First-principles data

With hybrid DFT (HSE06), we obtain for a defect pair of an O vacancy defect and a substitutional N impurity at the O site in quartz (silicon dioxide) in #154 (remark: N_O–v_O(+1) is lower with its parts further apart) a transition level (-1/+1) above E_v of 3.78 eV and a transition level (-1/+1) below E_c of 4.03 eV.

With r2SCAN with HSE06 band edges, we obtain for interstitial Sr in Ba5SrO6 in #12 (remark: further charges may be stable) a double donor level (+1/+2) above E_v of 3.47 eV.

With r2SCAN+rVV10 with HSE06 band edges, we obtain for a substitutional La impurity at the Ba site in hexagonal antiperovskite Ba3SbN (remark: further charges may be stable) a donor level (0/+1) above E_v of 1.43 eV.

With r2SCAN with HSE06 band edges, we obtain for a substitutional Cr impurity at the Mg site in ordered Mg0.25Zn0.75O in #31 (remark: further charges may be stable) a triple donor level (+2/+3) above E_v of 0.03 eV and a triple donor level (+2/+3) below E_c of 3.17 eV.

Calculations on interstitial H in K2Zn(H2P2O7)2·2H2O in #2 with hybrid DFT (HSE06) yield a transition level (-1/+1) above E_v of 4.25 eV and a transition level (-1/+1) below E_c of 2.88 eV.

With r2SCAN with HSE06 band edges, we obtain for the K interstitial in monoclinic hafnium dioxide (remark: further charges may be stable) a donor level (0/+1) above E_v of 4.92 eV and a donor level (0/+1) below E_c of 0.77 eV.

Calculations on O on Bi's site in Sr3BiN in Pm-3m with hybrid DFT (HSE06) yield a donor level (0/+1) above E_v of 0.52 eV and a donor level (0/+1) below E_c of 0.40 eV.

With r2SCAN with HSE06 band edges, we obtain for a substitutional La impurity at the Ba site in Ba2InGaO5 in #74 (remark: further charges may be stable) a donor level (0/+1) above E_v of 2.89 eV and a donor level (0/+1) below E_c of 0.02 eV.